tetragonal magnesium hafnate (space group P4mm, tetragonal) by DFT (LDA) → volume 13.1 Å³ per atom
monoclinic FeWSn$_{2}$ (space group P2$_{1}$, monoclinic), (010) biaxial strain, ε$_{∥}$ = +2.4%, ε$_{⊥}$ = 0 by DFT-PBEsol → net magnetic moment 0.55 μB per atom
PbSiGe6 (space group Amm2) by DFT-PBE (remark: doubtful: the k-mesh, or the interpolation on it, may be too coarse) → density of states within about 0.2 eV of the Fermi level 0.083 states/eV per atom
anatase titanium dioxide by DFT-PBE → mean electron effective mass 0.58 electron masses [experiment: electron mass 1 m_e (anatase, smallest effective mass, slightly oxygen-deficient)]
tetragonal Nb$_{4}$TiN$_{5}$ (space group I4/mmm, tetragonal) by DFT-r2SCAN → lattice constant a 3.080 Å, lattice constant c 22.16 Å, density 7.735 g/cm³, mean distance to the nearest neighbour 2.149 Å, shortest distance from N to its first shell of neighbours 2.048 Å, longest distance from N to its first shell of neighbours 2.285 Å
tetragonal BaGeO$_{2}$S (space group P4/mmm, tetragonal), under 10 GPa by HSE03 → computed band gap 0.00 eV
orthorhombic CoNi$_{3}$Si$_{4}$ (space group Pmc2$_{1}$, orthorhombic) by DFT-PBE → lattice constant a 3.239 Å, lattice constant b 11.46 Å, lattice constant c 5.218 Å, density 5.957 g/cm³, mean distance to the nearest neighbour 2.283 Å, shortest distance from Si to its first shell of neighbours 2.261 Å
tetragonal La$_{2}$RuAlO$_{6}$ (space group I4/m, tetragonal), (001) biaxial strain, ε$_{∥}$ = +1%, ε$_{⊥}$ = 0 by DFT-PBE → net magnetic moment 0.10 μB per atom